Calculated properties

[WC] AlB3N4 (11-20) (R3m), slab thickness = 4.0 Å: ionisation energy = 5.33 eV
[HSE06 hybrid DFT] AuTlS2 (P4/mbm), (100) surface, 11.1 Å film: ionisation energy = 5.63 eV